Calculated properties

HISS gives BaSr₂Mg [C2/m, no. 12] a density of states within about 0.4 eV of the Fermi level of 0.960 states/eV per atom.
DFT-r2SCAN predicts that Mg₃Zr₄(101) surface [I4/mmm, no. 139] (9.1-Å-thick slab) has a mean distance to the nearest neighbour of 3.002 Å, a distance between the film's outermost nuclei of 8.359 Å and a shortest distance between two atoms of 2.917 Å.
DFT-r2SCAN predicts that a neutral silver vacancy in Sr₅Pd₂Ag [Fmmm, no. 69] (supercell of 32 atoms) has a density of states within about 0.4 eV of the Fermi level of 0.593 states/eV per atom.
DFT-HSE06 predicts that ordered Mg₀.₅Cd₀.₅Se [Cm, no. 8] has a calculated band gap of 2.42 eV.
DFT (LDA) predicts that TiPdAu₂(100) surface [Pmmn, no. 59] (9.4-Å-thick slab) (remark: doubtful: it includes the strain energy of another functional's geometry) has a surface energy of 1.91 J/m2.
mTASK gives BeCdSe₂ [P4̄m2, no. 115] a calculated widest gap near the Fermi level of 3.274 eV and a calculated gap between filled and empty levels of 3.274 eV.
TASK predicts that yttrium on the indium site in thortveitite-type indium digermanate (1-in-6 replacement) has a calculated widest gap near the Fermi level of 4.105 eV and a calculated gap between filled and empty levels of 4.105 eV. Experiment gives undoped In2Ge2O7 (C2/m) a band gap of 4.43 eV.
r2SCAN+D4 predicts that Ca₃Zn₄ [Immm, no. 71] (remark: doubtful: it includes the strain energy of another functional's geometry) has an energy of formation of -0.22 eV/atom.